Calculated properties

Compound, Space group, System, Functional, Result
Tl2PbI4, No. 12, -, LDA, electron effective mass 0.33 m_0
NbMnPt14, No. 123, "Al substituting for Pt (site 1 of 5), 1 out of 28", optPBE-vdW, density of states within about 0.4 eV of the Fermi energy 0.921 states/eV per atom; spin polarization near EF 6.68 %; highest spin magnetic moment among all atomic sites 3.728 μ_B